TaTiSi2 (space group R-3m, no. 166) / PBEsol / mean density of states in a window of roughly ±0.2 eV centred on E_F: 0.604 states/eV per atom / mean Fermi speed: 4.055 10⁵ m/s
(100) CaMnFeP2 surface (space group I-4m2, no. 119), 3.8 Å thick film / PBEsol (remark: doubtful) / mean density of states in a window of roughly ±0.2 eV centred on E_F: 1.255 states/eV per atom
β-MoB (space group Cmcm), (001) surface, 10.7 Å film / WC / mean density of states in a window of roughly ±0.2 eV centred on E_F: 0.620 states/eV per atom
AuCuSn8 (space group C222, no. 21) / WC / mean density of states in a window of roughly ±0.2 eV centred on E_F: 0.447 states/eV per atom
(010) PtNiSi2 surface (space group Pmc21, no. 26), 5.8 Å thick film / PBE / mean density of states in a window of roughly ±0.2 eV centred on E_F: 0.630 states/eV per atom
(010) PtNiGe2 surface (space group P21/m, no. 11), 7.2 Å thick film / PBE+rVV10L / mean density of states in a window of roughly ±0.2 eV centred on E_F: 0.498 states/eV per atom
TiNiSi2 (space group Pmn21), (100) surface, 9.5 Å film / PBE / mean density of states in a window of roughly ±0.2 eV centred on E_F: 0.488 states/eV per atom
(010) TiVO4 surface (space group Cmmm, no. 65), 12.9 Å thick film / LDA / mean density of states in a window of roughly ±0.2 eV centred on E_F: 0.394 states/eV per atom / spin polarisation near the Fermi level: 93.82 % / largest single-site spin moment (m_max): 0.797 μB